DFT results

Compound, Symmetry, Case, Functional, Remark, Result
Sr₃P₄, Cc, "Ge_P (8-fold site), 1/16 substitution", GGA-PBEsol, doubtful, net spin moment of the cell 0.926 μB
AuGa, -, "(001) film, about 13 Å thick, with aluminum in place of the outermost gallium", GGA-PBE, -, work function 4.34 eV